DFT results

With r2SCAN meta-GGA, we obtain for an O atom (bonded to 1 In and 2 Ga; 2.50 Å from the defect) at an O vacancy (charge 0; the missing O was bonded to 1 In and 2 Ga; nearest metals Ga at 1.9 Å, In at 2.2 Å, Ga at 3.0 Å, In at 3.0 Å and Zn at 3.5 Å) in amorphous InGaZnO4 (remark: not checked against measurements; a learned potential made the glass; includes a lasting rearrangement of the glass; with the core hole its sign may differ) an O 1s BE shift (initial state only) vs. mean O BE of the defect-free film of 0.01 eV and an initial-state contribution to the O 1s binding energy shift, referenced to the same atom with no defect present of -0.28 eV.